First-principles data

* Mg2Pb2SSe3 (P3m1): PBEsol+D3(BJ) CBM effective mass 0.67 m₀
* Ba2TlNbO6 (No. 148): DFT-PBEsol CBM effective mass 0.37 m₀
* C14H8N2 (No. 4): HSE06+D3(BJ) (remark: doubtful: this method may have relaxed the cell to another structure than the given one) CBM effective mass 2.12 m₀
* MgCdZn2Te4 (Amm2): DFT-HSE06 CBM effective mass 0.13 m₀
* Sr4Sb2S (I4/mmm): DFT-r2SCAN CBM effective mass 0.31 m₀
* Ca2ZnWO6 (I4/m): rSCAN (remark: doubtful) CBM effective mass 2.24 m₀
* LaSH (No. 187): DFT-r2SCAN CBM effective mass 0.41 m₀
* Ba2TlPCl2 (No. 187), +3% biaxial strain in the (0001) plane: DFT-r2SCAN CBM effective mass 0.42 m₀
* RbTlZn2P2 (P-3m1): DFT-PBEsol CBM effective mass 0.29 m₀
* PbNiC2O6 (R-3m): DFT-r2SCAN (remark: doubtful) CBM effective mass 1.80 m₀
* Mg3CrO6 (No. 146): DFT-r2SCAN (remark: doubtful) CBM effective mass 3.00 m₀
* Ga2AlB2As5 (No. 8): DFT-PBEsol (remark: doubtful: the gap is so narrow that the bands may be inverted) CBM effective mass 0.34 m₀